At the r2SCAN+rVV10 level, a shorted capacitor of wurtzite Al0.67Sc0.33N (0001) between Nb(110) electrodes (8 cation planes thick, ordered alloy with zigzag chains of the rarer cation, bcc Nb strained to fit the film, abrupt single-domain model, at the interface that the polarization points away from) (remark: not checked against measurements; the electrode is strained by up to 5.1%) shows a surface density of contacts between the film's N and the electrode's Nb of 19.3 per nm², a min. contact length (film N to electrode Nb) of 2.06 Å, an average N(film)–Nb(electrode) contact distance of 2.36 Å, a surface density of contacts between the film's Al and the electrode's Nb of 19.3 per nm², a min. contact length (film Al to electrode Nb) of 2.81 Å and an average Al(film)–Nb(electrode) contact distance of 3.07 Å.